DFT results

formula	space group	case	functional	average volume per atom [A^3/atom]
S₃SeW₂	P6̄m2	P6̄m2 ordering, 20% unlike pairs	PBE+D3(BJ)	18.0
Al₂LuO₆Y	P3̄m1	under biaxial strain of -1.6% in the (0001) plane	MACE-MPA-0+D3(BJ) (machine-learned potential)	11.3